First-principles data

Formula & Functional & Remark & ΔH$_{rxn}$(298 K) [eV] \\
\hline
the reaction Mo(N(CH3)2)4(g) + 0.3429 CH3CH2I(g) + 4/5 H2(g) → Mo(s) + 24/7 HN(CH3)2(g) + 0.3429 CH2CHI(g) + 2/7 C2H6(g) + 4/7 HCN(g) & ωB97M-V with measured sublimation enthalpies & this method missed its lab check & -1.21 \\